(101) surface of α-cristobalite SiO2 with a single-silanol density of 4.9 nm⁻², Hf atom (in C16H41HfN4; bonded to 4 N, and to O of the surface) of reacted Hf(NEt2)4 (turned into C16H41HfN4 (with H from the slab, on O)), adsorbed at a surface density of 0.61 × 10¹⁴ per cm² | r2SCAN ΔSCF on r2SCAN+rVV10 geometries (remark: its lab check passed, but had no case like this; its calibration, in a metal, may not carry over; other products may be lower; less sure for a transition metal in a compound) | core-level Hf 4f7/2 binding energy (from the vacuum level of the adsorbate-free surface, calibrated to one measured line) 20.49 eV
gas-phase reaction Br2 → 2 Br | a collision-limit estimate on PBE0-D3(BJ) with Lindemann falloff (remark: not checked against measurements) | log10 of an upper bound on the rate constant in s⁻¹ (300 °C, in 100 Pa of N2) -10.3
the reaction SiCH3* + H* → CH4* + Si* on Ru(0001) | harmonic transition-state theory on RPBE//rev-vdW-DF2 (remark: only an estimate, as no saddle converged) | log10 of the forward rate constant in s⁻¹ (200 °C, per site at unit coverages) -10.1 | log10 of the forward rate constant in s⁻¹ (300 °C, per site at unit coverages) -6.0 | log10 of the forward rate constant in s⁻¹ (400 °C, per site at unit coverages) -3.1 | log10 of the backward rate constant in s⁻¹ (300 °C, per site at unit coverages) -1.2
unfunctionalized (0001) face of hexagonal La2O3, C atom (in C3H9Si; bonded to 3 H and Si; one of 2 alike) of the adsorbed product of the step SiMe3(NMe2) → SiMe3* + NMe2*, adsorbed at a surface density of 0.83 × 10¹⁴ per cm² | HSE06 ΔSCF on r2SCAN+rVV10 geometries (remark: not checked against measurements; the product may have lower forms; a little less sure, as it converged slowly) | core-level C 1s binding-energy shift (relative to C bonded to 3 H and Si in gaseous SiMe3(NMe2)) -0.77 eV
*BCl3 → *BCl2 + *Cl over Cu(111) | r2SCAN+rVV10//rev-vdW-DF2 (remark: not checked against measurements) | reaction energy (each species adsorbed separately) -0.36 eV
AlN(0001)-2×2, N adatom structure, H-covered, reaction NH2(g) + H* → NH3(g) (abstraction by a radical) at a surface N adatom, surface supercell of 1.00 nm² | r2SCAN+rVV10 | zero-point correction to the reaction energy (from the separated reactants to the separated products) 0.10 eV
the gas-phase reaction TeHCl → TeH + Cl | a collision-limit estimate on r2SCAN-D4//PBE0-D3(BJ) (remark: not checked against measurements; spin-orbit coupling is treated only roughly) | log10 of an upper bound on the high-pressure rate constant in s⁻¹ (200 °C) -11.8 | log10 of an upper bound on the high-pressure rate constant in s⁻¹ (300 °C) -7.1 | log10 of an upper bound on the high-pressure rate constant in s⁻¹ (400 °C) -3.7
a 2-atom Pt cluster on monolayer h-BN, lowest form found, unreacted with the surface | PBEsol (remark: the same calculation in r2SCAN+rVV10 missed its lab check; the program warned about an electronic state) | binding energy per atom against free atoms (positive if bound) 2.73 eV
H-passivated Si(100)-2×1 surface made up of H–Si–Si–H dimers, band of the antisymmetric Mo-O stretch of O bonded to Mo (one mode per cell) at the reacting site after the step Si-H* + MoO2Cl2 → Si-MoO2Cl* + HCl, simulation cell of 1.2 nm² | rev-vdW-DF2 (remark: not checked against measurements; the product may have lower forms) | infrared intensity (per cell, field normal to the surface) 9.0 km/mol
first transition state in the aqueous cleavage of the Sn-O bond of Sn(OH)3-OSn(OH)2CH3 (a cluster model of a tin-oxo resist) by HF2⁻, 3 further explicit waters, etchant at 1 mol/L, a path on which the metal first binds the new group; at this point: Sn-F forms and H transfer | B3LYP-D4/C-PCM | Sn-O distance (bond to the leaving group) 2.223 Å | magnitude of the imaginary frequency 94 cm-1 | Sn-F distance (forming bond) 3.051 Å | angle between the forming bond and the bond to the leaving group 82 degrees
Si in place of one Mo atom 0.1 Å below the Mo/Si-terminated tetragonal MoSi2(110) surface | BEEF-vdW on rescaled rev-vdW-DF2 geometries (remark: the same calculation in rev-vdW-DF2 missed its lab check on pure metals) | substitution energy (Si taken from solid Si, Mo returned to solid Mo) 1.65 eV | segregation energy (from the like site 4.6 Å deep, negative if this site is favored) -2.96 eV
the reaction AlH(Cp)* → Al(Cp)* + H* on Al/Co-terminated CoAl(110) | r2SCAN+rVV10//rev-vdW-DF2 (remark: the same calculation in rev-vdW-DF2 missed its lab check; the slab's lower magnetic state isn't used) | activation barrier from the adsorbed reactant 0.02 eV
L12 Al3Sc | rev-vdW-DF2 | volume 17.2 Å³ per atom
amorphous InGaZnO4, In atom (bonded to 6 O; to 5 O without the defect; 2.51 Å from the defect) at interstitial H (charge -1; as a hydroxyl; nearest metals Ga at 2.4 Å, In at 2.5 Å, In at 2.7 Å, In at 2.9 Å and In at 3.1 Å) | LAK on r2SCAN geometries (remark: such values missed their lab check, which had only other elements; a learned potential made the glass; metals trap two of the electrons, and in HSE06 such forms are almost never as stable as charge +1; includes a lasting rearrangement of the glass) | quadrupole coupling C_Q of ¹¹⁵In 255 MHz
beta-Si3N4, O substitutional on N adjacent to a Ge substitutional on Si, charge -1, Cs symmetry, atom: the defect's O, with 2 Si as neighbours | r2SCAN | single-atom (Einstein) wavenumber (stiffest axis, with all other atoms held) 894 cm-1 | single-atom (Einstein) wavenumber (middle axis, with all other atoms held) 523 cm-1 | single-atom (Einstein) wavenumber (softest axis, with all other atoms held) 355 cm-1
amorphous indium gallium zinc oxide with an atomic ratio of In:Ga:Zn = 2:1:1, In atom (bonded to 6 O; 2.71 Å from the defect) at interstitial H (charge +1; as a hydroxyl; nearest metals Zn at 2.3 Å, In at 2.6 Å, In at 2.7 Å, In at 2.9 Å and In at 2.9 Å) | r2SCAN (remark: such values missed their lab check, which had only other elements; a learned potential made the glass) | quadrupole coupling C_Q of ¹¹⁵In 128 MHz | field-gradient asymmetry η 0.72